IrCu3 (R-3m), on the lattice of IrCo3 / PBE / mean distance to the nearest neighbour 2.517 Å / mean distance from the Cu site to its 12 nearest neighbours 2.570 Å
CrRu3Si4 (R3), lattice parameters set to CrCo3Si4 values / PBEsol / mean distance to the nearest neighbour 2.280 Å / mean distance from the Ru site to its 13 nearest neighbours 2.545 Å
Ti3NbO8 (P2/m), +3% (100) biaxial strain, out-of-plane dimension fixed / PBE / mean distance to the nearest neighbour 2.001 Å / shortest distance from O to its first shell of neighbours 1.963 Å / longest distance from O to its first shell of neighbours 2.203 Å
TaWS2Se2 (P3m1), +3% (0001) biaxial strain, out-of-plane dimension fixed / PBE+D3(BJ) / mean distance to the nearest neighbour 2.503 Å / shortest distance from S to its first shell of neighbours 2.450 Å / longest distance from S to its first shell of neighbours 2.473 Å
Ti2CN (P-3m1), uniaxial strain ∥ [0001]: +2.25%, transverse dimensions constant / PBE / mean distance to the nearest neighbour 2.163 Å / shortest distance from N to its first shell of neighbours 2.182 Å / longest distance from N to its first shell of neighbours 2.182 Å
BaZrAl8 (C2/m), uniaxial strain ∥ [010]: +3.6%, transverse dimensions constant / r2SCAN / mean distance to the nearest neighbour 2.724 Å / shortest distance from Al to its first shell of neighbours 2.601 Å / longest distance from Al to its first shell of neighbours 3.313 Å
Ag3CuIn8 (C222), -4.5% biaxial strain in the (001) plane, other dimensions held / r2SCAN / mean distance to the nearest neighbour 2.768 Å / shortest distance from In to its first shell of neighbours 2.808 Å / longest distance from In to its first shell of neighbours 3.789 Å
NaBr (Fm-3m), lattice parameters set to AgBr values / r2SCAN / mean distance to the nearest neighbour 2.893 Å / mean distance from the Na site to its 6 nearest neighbours 2.893 Å
Ga3Ge2 (P4/mbm), lattice parameters set to Al3Ge2 values / PBE / mean distance to the nearest neighbour 2.733 Å / mean distance from the Ga site to its first shell of neighbours 3.060 Å
TiSSe, 2D slab / PBEsol / mean distance to the nearest neighbour 2.436 Å / height between the outermost atoms 3.156 Å / lattice constant a 3.406 Å / lattice constant b 5.915 Å / mean distance from the Ti site to its 6 nearest neighbours 2.470 Å
CoPdBr4, sheet, on the lattice of CoNiBr4 / PBEsol / mean distance to the nearest neighbour 2.514 Å / height between the outermost atoms 2.959 Å / mean distance from the Pd site to its 6 nearest neighbours 2.584 Å
BaZnAsF (P4/nmm), lattice parameters set to BaZnPF values / PBE / mean distance to the nearest neighbour 2.596 Å / mean distance from the As site to its 4 nearest neighbours 2.578 Å
KLaC2O6 (Cm), +3% (001) biaxial strain, out-of-plane dimension fixed / PBEsol / mean distance to the nearest neighbour 1.548 Å / shortest distance from C to its first shell of neighbours 1.252 Å / longest distance from C to its first shell of neighbours 1.322 Å
W2Zr2SeTe7 (Pm), on the lattice of W2Mo2SeTe7 / rev-vdW-DF2 / mean distance to the nearest neighbour 2.726 Å / mean distance from the Zr site to its 6 nearest neighbours 2.822 Å
PtNi3Si4 (Pm), -1.5% (001) biaxial strain, out-of-plane dimension fixed / PBEsol / mean distance to the nearest neighbour 2.281 Å / shortest distance from Pt to its first shell of neighbours 2.352 Å / longest distance from Pt to its first shell of neighbours 2.729 Å
CaCdMo2O8 (I-4), +1% (100) biaxial strain, out-of-plane dimension fixed / PBEsol / mean distance to the nearest neighbour 1.881 Å / shortest distance from Cd to its first shell of neighbours 2.407 Å / longest distance from Cd to its first shell of neighbours 2.449 Å
Mo3Si (Fm-3m), lattice parameters set to Fe3Si values / PBE / mean distance to the nearest neighbour 2.425 Å / mean distance from the Mo site to its 8 nearest neighbours 2.425 Å
AgC6 (P6/mmm), lattice parameters set to CuC6 values / PBEsol / mean distance to the nearest neighbour 1.548 Å
ordered Sb2Se0.75Te0.25 (P3m1), lattice parameters set to Bi8Se3Te values / r2SCAN+D3(BJ) / mean distance to the nearest neighbour 2.931 Å / mean distance from the Sb site to its 6 nearest neighbours 3.183 Å
ordered Ge0.125Si0.875 (I-42m), lattice parameters set to SnSi7 values / PBE / mean distance to the nearest neighbour 2.419 Å / mean distance from the Ge site to its 4 nearest neighbours 2.465 Å
SnTiS2Se2, 2D slab / r2SCAN / mean distance to the nearest neighbour 2.519 Å / height between the outermost atoms 2.965 Å / lattice constant a 3.614 Å / lattice constant b 6.429 Å / mean distance from the Ti site to its 6 nearest neighbours 2.531 Å
PdNi3SiGe3 (Pm), +2.25% shear strain between [001] and [010] / PBEsol / mean distance to the nearest neighbour 2.342 Å / shortest distance from Pd to its first shell of neighbours 2.420 Å / longest distance from Pd to its first shell of neighbours 2.888 Å
ordered PbZr0.5Ti0.5O3 (Amm2), -2.25% (001) biaxial strain, out-of-plane dimension fixed / PBE / mean distance to the nearest neighbour 2.028 Å / shortest distance from Pb to its first shell of neighbours 2.470 Å / longest distance from Pb to its first shell of neighbours 2.928 Å
MnCoPd3Pt3 (Pmm2), strained +4.5% in shear between [010] and [100] / PBE / mean distance to the nearest neighbour 2.692 Å / shortest distance from Pd to its first shell of neighbours 2.692 Å / longest distance from Pd to its first shell of neighbours 2.816 Å
CdFeSe2 (Cm), +1.5% shear strain between [001] and [010] / PBEsol / mean distance to the nearest neighbour 2.446 Å / shortest distance from Se to its first shell of neighbours 2.392 Å / longest distance from Se to its first shell of neighbours 2.624 Å
ScB2N3 (Amm2), lattice parameters set to AlB2N3 values / rev-vdW-DF2 / mean distance to the nearest neighbour 1.475 Å / mean distance from the Sc site to its 3 nearest neighbours 1.875 Å
NaAgB2S4 (I422), lattice parameters set to NaAgB2Se4 values / PBEsol / mean distance to the nearest neighbour 2.183 Å / mean distance from the S site to its 2 nearest neighbours 1.980 Å
Pd2Ni2PtSi3 (Pm), on the lattice of Pd2Ni2GeSi3 / PBE / mean distance to the nearest neighbour 2.340 Å / mean distance from the Pt site to its 8 nearest neighbours 2.607 Å
SnOS (P2_13) / PBE (remark: doubtful) / mean distance to the nearest neighbour 2.313 Å
ordered CdSe0.5Te0.5 (R3m), +2% (0001) biaxial strain, out-of-plane dimension fixed / PBE / mean distance to the nearest neighbour 2.761 Å / shortest distance from Te to its first shell of neighbours 2.860 Å / longest distance from Te to its first shell of neighbours 2.886 Å
Sc2Cd3SnO8 (Cm), uniaxial strain ∥ [001]: +3%, transverse dimensions constant / r2SCAN / mean distance to the nearest neighbour 2.101 Å / shortest distance from O to its first shell of neighbours 1.993 Å / longest distance from O to its first shell of neighbours 2.379 Å
AgCuTl2S4 (I-4), lattice parameters set to AgCuIn2S4 values / PBEsol / mean distance to the nearest neighbour 2.336 Å / mean distance from the Tl site to its 4 nearest neighbours 2.542 Å